Simulation summary

1. substitutional nitrogen impurity (N_O) in amorphous InGaZnO4, at an O site originally bonded to Ga at 1.93 Å, Zn at 1.95 Å, Ga at 1.97 Å: DFT-HSE06 (remark: a learned potential made the glass; not checked against measurements, and a related check on crystals missed; one site in one model) reaction energy of filling the O vacancy (negative if favourable) (from ½N2, charge 0 when empty and -1 when filled, Fermi level at the conduction band minimum) 0.69 eV, reaction energy of filling the O vacancy (negative if favourable) (from ½N2, charge +2 when empty and -1 when filled, Fermi level at the conduction band minimum) 1.82 eV